crystal	system	method	remark	quadrupole coupling C_Q of ¹¹⁵In [MHz]
a-InGaZnO4 at a low density of 4.75 g/cm³	In atom (bonded to 5 O; to 6 O without the defect; 3.00 Å from the defect) at interstitial H (charge -1; as a hydroxyl; nearest metals Ga at 2.4 Å, Zn at 2.5 Å, In at 2.5 Å, Zn at 3.0 Å and In at 3.0 Å)	HSE06 on r2SCAN geometries	such values missed their lab check, which had only other elements; a learned potential made the glass; it may ionize in a larger cell; metals trap two of the electrons, and in HSE06 such forms are almost never as stable as charge +1	-372